Simulation summary

When tetragonal MgNi2RhC (P4/mmm) is calculated with r²SCAN, the electrons per atom (filled shells, Ni 3d) is 8.8, the band centre from the Fermi level (filled shells, Ni 3d) is -2.17 eV, the electrons per atom (filled shells, Rh 4d) is 8.3, the band centre from the Fermi level (filled shells, Rh 4d) is -3.25 eV, the electrons per atom (filled shells, C 2p) is 3.5 and the band centre from the Fermi level (filled shells, C 2p) is -5.94 eV. When triclinic LaAg2ZnF8 (P-1) is calculated with r²SCAN, the electrons per atom (filled shells, Zn 3d) is 9.9, the band centre from the Fermi level (filled shells, Zn 3d) is -4.50 eV, the electrons per atom (filled shells, F 2p) is 5.6 and the band centre from the Fermi level (filled shells, F 2p) is -3.91 eV. We ran r²SCAN on monoclinic Ac2MgTiS6 (C2/m) and found that its electrons per atom (filled shells, Ac 6d) is 1.7, its electrons per atom (filled shells, Ac 5f) is 0.5, its band centre from the valence band top (filled shells, Ac 5f) is -3.39 eV, its electrons per atom (filled shells, Ti 3d) is 2.5, its electrons per atom (filled shells, S 3p) is 4.8 and its band centre from the valence band top (filled shells, S 3p) is -2.31 eV. We ran r²SCAN on monoclinic Cs2Rb3F5 (C2/m) and found that its electrons per atom (filled shells, Cs 5p) is 5.9, its band centre from the valence band top (filled shells, Cs 5p) is -5.27 eV, its electrons per atom (filled shells, Rb 4p) is 6.0, its band centre from the valence band top (filled shells, Rb 4p) is -7.65 eV, its electrons per atom (filled shells, F 2p) is 5.9 and its band centre from the valence band top (filled shells, F 2p) is -0.38 eV.